Computed values

In4P3As (space group No. 38), neutral missing arsenic atom, 32-atom cell by GGA-PBEsol → avg. 1NN radial relaxation around the defect (+ outward, − inward) -0.319 Å, max. displacement of host atoms 0.400 Å
HfPtS4 (space group No. 12), neutral missing platinum atom, 36-atom cell by r2SCAN+D3(BJ) → avg. 1NN radial relaxation around the defect (+ outward, − inward) 0.094 Å, max. displacement of host atoms 0.329 Å
beta-RuP4 (space group P-1), neutral P vacancy (site 4 of 6), 30-atom cell by GGA-PBE → avg. 1NN radial relaxation around the defect (+ outward, − inward) 0.000 Å, max. displacement of host atoms 0.299 Å
GaAl2BAs4 (space group No. 6), neutral missing arsenic atom (site 2 of 4), 32-atom cell by r²SCAN (remark: doubtful: the result may have an error that comes from the set-up or the analysis) → avg. 1NN radial relaxation around the defect (+ outward, − inward) 0.400 Å